crystal; symmetry; theory; result; measured
TiMo2N3; P-3m1, No. 164; GGA-PBE; "crystal density 7.85 g/cm3; formation energy ΔE_cp relative to the most competing phases 188 meV/atom; cohesive energy 6.27 eV per atom; DOS at E_F 0.49 per eV per atom"; -
BiMgF7; Imma, No. 74; r²SCAN; "crystal density 4.13 g/cm3; cohesive energy 3.71 eV per atom"; -
KLa3GeS3; R3m, No. 160; r2SCAN+rVV10; "crystal density 4.53 g/cm3; formation energy ΔE_cp relative to the most competing phases 61 meV/atom; cohesive energy 5.28 eV per atom"; -
Sr2CaBr6; Pbcn, No. 60; r2SCAN+rVV10; "crystal density 3.64 g/cm3; cohesive energy 4.00 eV per atom"; -
SrAg2Zn2; I4/mmm, No. 139; r²SCAN; "crystal density 6.68 g/cm3; DOS at E_F 0.43 per eV per atom"; -
LaOF; F-43m; r²SCAN; "crystal density 6.53 g/cm3; formation energy ΔE_cp relative to the most competing phases 586 meV/atom; cohesive energy 6.12 eV per atom"; LaOF (CaF2 type, Fm-3m): density 6 g/cm³ (X-ray density from lattice constants, X-ray diffraction)
KAuTe2; C2/m; rev-vdW-DF2; "crystal density 5.97 g/cm3; formation energy ΔE_cp relative to the most competing phases 101 meV/atom"; -
Cs2AuF5; P4/mmm, No. 123; r2SCAN+rVV10; "crystal density 5.28 g/cm3; cohesive energy 3.40 eV per atom"; -
PdWO4; C2/c; r²SCAN; "crystal density 7.30 g/cm3; formation energy ΔE_cp relative to the most competing phases 73 meV/atom; cohesive energy 5.57 eV per atom"; -
CuBe2B; Fm-3m, No. 225; r2SCANh; "crystal density 4.73 g/cm3; formation energy ΔE_cp relative to the most competing phases 453 meV/atom"; -
Ba3CoN3; P63/m, No. 176; GGA-PBEsol; "crystal density 5.78 g/cm3; DOS at E_F 0.58 per eV per atom"; -
Ag3VO4; R3m, No. 160; r2SCAN+rVV10; "crystal density 6.72 g/cm3; formation energy ΔE_cp relative to the most competing phases 86 meV/atom; cohesive energy 4.42 eV per atom"; -
SmAg3In2; R3m, No. 160; r²SCAN; "crystal density 8.91 g/cm3; formation energy ΔE_cp relative to the most competing phases 138 meV/atom; DOS at E_F 0.67 per eV per atom"; -
LiTaTeO6; R3, No. 146; r²SCAN; "crystal density 6.71 g/cm3; cohesive energy 5.29 eV per atom"; -
Bi; Pbcm; r2SCAN+rVV10; "crystal density 10.38 g/cm3; formation energy ΔE_cp relative to the most competing phases 104 meV/atom; cohesive energy 2.44 eV per atom; DOS at E_F 0.36 per eV per atom"; "Bi (A7, R-3m): density 9.8 g/cm³ (293 K); Bi (R-3m): cohesive energy 2.16 eV per atom"
Lu7Pt2S2; Imm2, No. 44; GGA-PBE; "crystal density 11.06 g/cm3; cohesive energy 5.37 eV per atom; DOS at E_F 0.77 per eV per atom"; -
K2MoO4; C2/m, No. 12; r²SCAN; "crystal density 3.12 g/cm3; formation energy ΔE_cp relative to the most competing phases -135 meV/atom; cohesive energy 4.95 eV per atom"; density 3.105 g/cm³ (monoclinic, X-ray powder diffraction)
KCrSnS4; P21/m; r2SCAN+rVV10; "crystal density 3.31 g/cm3; formation energy ΔE_cp relative to the most competing phases -41 meV/atom; cohesive energy 3.95 eV per atom"; KCrSnS4 (trigonal): density 3.06 g/cm³ (115 K, calculated from X-ray cell)
RhTe4; P21/c, No. 14; r2SCAN+rVV10; "crystal density 7.67 g/cm3; cohesive energy 3.42 eV per atom; DOS at E_F 0.456 per eV per atom"; -
PdAu2Ga6; P-3m1, No. 164; r²SCAN; "crystal density 9.21 g/cm3; formation energy ΔE_cp relative to the most competing phases 4 meV/atom; cohesive energy 3.41 eV per atom; DOS at E_F 0.31 per eV per atom"; -
RbLuAgTe4; P4/nmm, No. 129; r2SCAN+rVV10; "crystal density 6.85 g/cm3; formation energy ΔE_cp relative to the most competing phases 51 meV/atom; cohesive energy 3.52 eV per atom; DOS at E_F 0.25 per eV per atom"; -
InTaS3I; Pca21, No. 29; r2SCAN+rVV10; "crystal density 5.16 g/cm3; formation energy ΔE_cp relative to the most competing phases 47 meV/atom; cohesive energy 4.52 eV per atom; DOS at E_F 0.30 per eV per atom"; -
Zr3Pt4Si4; Immm, No. 71; GGA-PBE; "crystal density 10.69 g/cm3; formation energy ΔE_cp relative to the most competing phases 50 meV/atom; cohesive energy 6.39 eV per atom; DOS at E_F 0.26 per eV per atom"; -
YV4Fe8; I4/mmm, No. 139; r²SCAN; "crystal density 6.97 g/cm3; formation energy ΔE_cp relative to the most competing phases 79 meV/atom; cohesive energy 4.66 eV per atom; DOS at E_F 0.54 per eV per atom"; -
LaPtSn; P-62m, No. 189; GGA-PBE; "crystal density 10.35 g/cm3; formation energy ΔE_cp relative to the most competing phases -124 meV/atom; cohesive energy 5.38 eV per atom; DOS at E_F 0.32 per eV per atom"; -
ScAu4; I4/m, No. 87; GGA-PBE; "crystal density 15.26 g/cm3; formation energy ΔE_cp relative to the most competing phases -36 meV/atom; cohesive energy 3.82 eV per atom; DOS at E_F 0.31 per eV per atom"; -
SrGaPbH; P3m1, No. 156; HSE; "crystal density 6.62 g/cm3; formation energy ΔE_cp relative to the most competing phases 42 meV/atom"; -
NaV3Se4; C2/m, No. 12; r2SCAN+rVV10; "crystal density 5.37 g/cm3; formation energy ΔE_cp relative to the most competing phases 37 meV/atom; cohesive energy 4.41 eV per atom; DOS at E_F 0.18 per eV per atom"; -
MnSiB; Cmcm, No. 63; GGA-PBE; "crystal density 5.40 g/cm3; formation energy ΔE_cp relative to the most competing phases 167 meV/atom; cohesive energy 5.12 eV per atom; DOS at E_F 0.30 per eV per atom"; -
MgGeTeO6; P312, No. 149; GGA-PBEsol; crystal density 5.42 g/cm3; -
SiAs2; Fmm2, No. 42; r2SCAN+rVV10; "crystal density 4.53 g/cm3; formation energy ΔE_cp relative to the most competing phases 132 meV/atom; cohesive energy 3.62 eV per atom; DOS at E_F 0.14 per eV per atom"; SiAs2 (Pbam): density 4.3 g/cm³
Hf2TiI6; R-3m; r2SCAN+rVV10; "crystal density 7.07 g/cm3; cohesive energy 3.81 eV per atom"; -